Calculated properties

Calculations on SF$_{4}$ adsorbed on clean cubic TaN(100) (distorted) (coverage 0.65 per nm², reacted: split into S (on Ta) and 4 × F (on Ta), 4 S-F bonds opened) with vdW-DF2 (remark: the thin slab distorts; the surface is metastable, as it has a lower form) yield a shortest S_ads–Ta_surf bond distance of 2.18 Å.